Simulation summary

Ta5Ge2As (space group I4/mcm); r2SCAN+rVV10; volume: 16 Å³ per atom
GeAs<sub>4</sub>Se<sub>4</sub> (space group P-3m1, trigonal); r2SCAN+D4; volume: 23 Å³ per atom